Q: What does r2SCAN give for ScNi2In in Fm-3m?
A: The modulus of rigidity (G) is 59.4 GPa, the modulus of elasticity in tension is 155 GPa, the Poisson ratio is 0.31, the volumetric mass density is 7.65 g cm⁻³, the inverse volume compressibility is 133 GPa and the universal anisotropy index A^U is 0.73.

Q: What does r2SCAN+U shifted to the HSE06 gap give for Fr₂O₈V₃ in P4bm?
A: The n(0) is 1.88, the ε∞ is 3.54, the refractive index at 589 nm is 1.94, the optical anisotropy Δn in the long-wavelength limit is 0.036, the birefringence (λ = 589 nm) is 0.006 and the Abbe's number is 17.